Calculated properties

## ZnCdSiO4 (Cm), In substituting for Zn (3-fold site), 1 in 4
PET-OMat-S+D3(BJ) (machine-learned potential) results
substitution energy: 1.19 eV

## GeBi2Te4 (R-3m), Ca substituting for Bi, 1 in 8
HSE06 results
remark: doubtful: it includes the strain energy of another functional's geometry
substitution energy: -2.21 eV

## HNiOCl (Cm), Pd substituting for Ni, 1 in 9
HSE06 results
remark: doubtful: it includes the strain energy of another functional's geometry
substitution energy: 2.56 eV

## Ba3Sr (P-6m2), La substituting for Ba (next to 12 Ba), 1 in 27
WC results
remark: doubtful: it includes the strain energy of another functional's geometry
substitution energy: -0.20 eV

## chalcopyrite AgAlS2 (I-42d), Ir substituting for Al, 1 in 8
r2SCAN results
substitution energy: 4.82 eV

## NbCu3S2Te2 (Cmm2), Cl substituting for Te, 1 in 8
r2SCAN+D3(BJ) results
substitution energy: 0.22 eV

## SiSn (Pm), Bi substituting for Sn (site 3 of 6), 1 in 12
LDA results
remark: doubtful: it includes the strain energy of another functional's geometry
substitution energy: 0.64 eV

## AlGa2In2As5 (I-4m2), Pb substituting for In, 1 in 6
PBEsol results
remark: doubtful: it relaxed to a cell whose proportions differ from the given one's by over 8%
substitution energy: 1.34 eV

## HfGe2Si3N8 (C2/m), Sn substituting for Si (6-fold site), 1 in 6
r2SCAN results
substitution energy: 3.04 eV

## D022 NbAl3 (I4/mmm), Rh substituting for Nb, 1 in 9
PET-OMat-S (machine-learned potential) results
substitution energy: 0.20 eV

## AlCuBaSi2 (I-4m2), Zn substituting for Si, 1 in 10
HSE06 results
substitution energy: 0.10 eV

## Ni2PtPdGe2 (P4mm), Cu substituting for Pd, 1 in 4
r2SCAN results
substitution energy: 1.28 eV

## ScGe2 (scandium digermanide) (Cmcm), Ga substituting for Ge (next to 2 Ge and 6 Sc), 1 in 36
r2SCAN+SOC results
remark: doubtful: it includes the strain energy of another functional's geometry
substitution energy: 0.29 eV

## epsilon-iron, substitutional Ag dopant, 1 in 36
PBEsol results
remark: doubtful: it relaxed to a cell whose proportions differ from the given one's by over 8%
substitution energy: 2.54 eV

## Sn4AuPd6Cu (P-3m1), Mg substituting for Au, 1 in 4
r2SCAN results
remark: doubtful
substitution energy: -1.10 eV

## delafossite CuScO2 (R-3m), Fe substituting for Cu, 1 in 7
r2SCAN results
remark: doubtful: the run may have ended in a false, metastable or unconverged electronic or spin state
substitution energy: 0.77 eV

## AgRhMg6 (C2/m), Zn substituting for Mg (13-fold site), 1 in 24
PBEsol results
substitution energy: 0.16 eV

## NiCo2FeB4 (Pm), C substituting for B (site 3 of 4), 1 in 16
HSE06 results
substitution energy: 2.44 eV

## ilmenite magnesium titanate, Ru substituting for Ti, 1 in 14
HSE06 results
substitution energy: 7.19 eV

## SnCu2MgTe4 (I-42m), Hf substituting for Sn, 1 in 4
PBEsol results
substitution energy: -0.61 eV

## Pb2AsI (R3m), Sn substituting for As, 1 in 7
AM05 results
remark: doubtful: it includes the strain energy of another functional's geometry
substitution energy: 0.73 eV

## ZnCu2SiSTe3 (Cm), Hg substituting for Zn, 1 in 4
HSE06 results
substitution energy: 0.77 eV

## ZrHf3SSe7 (P3m1), Sb substituting for Se (site 7 of 7), 1 in 21
PET-OMat-S+D3(BJ) (machine-learned potential) results
substitution energy: 2.54 eV

## Zn3Ti3N (Fd-3m), Hf substituting for Ti, 1 in 12
vdW-DF-cx results
remark: doubtful: it includes the strain energy of another functional's geometry
substitution energy: 0.10 eV